Computed values

According to HSE06 ΔSCF on r2SCAN+rVV10 geometries, a C atom (in C4H11O3Si; bonded to 3 H and C; one of 2 alike) of the adsorbed product of the step O-Si(OEt)3* + H2O → O-Si(OH)(OEt)2* + EtOH (earlier: Si(OEt)4 binds at O-H and loses OEt as EtOH) on α-cristobalite SiO<sub>2</sub>(101) slab with single (Q3) silanols at a coverage of 4.9 nm⁻² (coverage 0.61 per nm²) (remark: not checked against measurements; the product may have lower forms) has a core-level C 1s binding-energy shift (relative to C bonded to 3 H and C in gaseous Si(OEt)4) of -0.21 eV.